DFT results

Task: estimate the DFT (r2SCAN) result for Ba2CaAu2 (P4/mbm).
Answer: unscreened free-carrier plasma energy ħω_p 2.58 eV, lowest principal unscreened plasma frequency 2.49 eV, lowest bulk plasmon energy 3.11 eV, transparency bandwidth above the plasmon resonance 0.00 eV, plasmonic figure of merit −ε′/ε″ at 633 nm 0.85 and αs (opaque sample) 37 %

Q: What does r²SCAN+rVV10 give for N2O4 (P21/c)?
A: The average Bader charge of N is 0.76 e and the average Bader charge of O is -0.38 e.

Task: estimate the r²SCAN shifted to the HSE06 gap result for ThHfN2Se (P21/m).
Answer: real part of the refractive index at 589 nm with the electric field 12° off the a axis 2.60, nb(589 nm) 2.69 and 589 nm refractive index for polarization 39° off the c-axis 2.76

Q: What does DFT (r2SCAN) give for TiRhPtCu (Pmmm)?
A: The mean Ti Bader volume is 8.9 Å³, the mean Rh Bader volume is 16.4 Å³, the mean Pt Bader volume is 18.8 Å³ and the mean Cu Bader volume is 11.1 Å³.

Task: estimate the r²SCAN+U result for CaNiNpO6 (C2/c).
Answer: enthalpy of formation -2.27 eV per atom

Q: What does DFT (r2SCAN) give for YSe2 (P4/nmm)?
A: The average interband dielectric loss factor ε″ over the 800–2500 nm band is 0.72.

Q: What does r²SCAN shifted to the HSE06 gap give for Li4SmY3S8 (R-3m) (remark: 4f levels left out)?
A: The energy at which direct absorption first reaches 1 per micrometre is 3.79 eV, the computed onset–gap separation (E_onset − E_gap) is 0.95 eV, the energy at which direct absorption first reaches 10 per micrometre is 3.86 eV, the optical absorption coefficient for vertical transitions at a wavelength of 589 nm is 0.00 per μm and the theoretical maximum power conversion efficiency of a 0.5 μm thick solar cell from direct absorption is 0.6 %.

Q: What does DFT (r2SCAN) give for ZrPt2Zn2 (P21/m)?
A: The Zn–Zn nearest-neighbor distance is 2.59 Å, the dNN(Zr–Pt) is 2.65 Å and the dNN(Pt–Zn) is 2.68 Å.

Q: What does r²SCAN+U shifted to the HSE06 gap give for CaNiPt3O8 (R-3m)?
A: The refractive index in the long-wavelength limit is 2.19, the electronic part of the relative permittivity (εel) is 4.81, the n(589 nm) is 2.27, the birefringence Δn at long wavelengths is 0.316, the birefringence at 589 nm is 0.357 and the Abbe number (νd) is 21.

Q: What does DFT (r2SCAN) give for Zr2IrAl3 (P63/mmc)?
A: The volume magnetization μ0M is 0.16 T and the DOS spin polarization at EF is 31 %.

Task: estimate the DFT (r2SCAN) result for Mg2InAl (I4/mmm).
Answer: imaginary dielectric function ε2 (interband only) at 3 eV 7.2 and imaginary dielectric function ε2 (interband only) at 5 eV 1.2

Q: What does r²SCAN shifted to the HSE06 gap give for Rb2PbHf3O8 (R3m)?
A: The index of refraction at 589 nm for light polarized perpendicular to the c-axis is 1.99 and the real part of the refractive index for E ∥ c at 589 nm is 1.86.

Q: What does DFT (r2SCAN) give for Mg8Pd2Cu (C2/m)?
A: The unscreened free-carrier plasma energy ħω_p is 6.33 eV, the lowest principal unscreened plasma frequency is 5.63 eV, the lowest bulk plasmon energy is 11.23 eV, the plasmonic figure of merit −ε′/ε″ at 633 nm is 1.5, the αs (opaque sample) is 20 % and the visible transmittance T_vis at a film thickness of 10 nm is 30 %.

Task: estimate the DFT (r2SCAN) result for Sc5TiAl6 (Immm).
Answer: average spin moment per Ti atom including induced moments 0.71 Bohr magnetons

Q: What does hybrid DFT (HSE06) give for Ba4SiAs4 (P-43n)?
A: The computed band gap Eg is 1.60 eV.

Q: What does r²SCAN+rVV10 shifted to the HSE06 gap give for Na2BaThTe4 (P2/m)?
A: The computed onset–gap separation (E_onset − E_gap) is 0.78 eV, the energy at which direct absorption first reaches 10 per micrometre is 2.77 eV, the optical absorption coefficient for vertical transitions at a wavelength of 589 nm is 0.19 per μm and the theoretical maximum power conversion efficiency of a 0.5 μm thick solar cell from direct absorption is 10.3 %.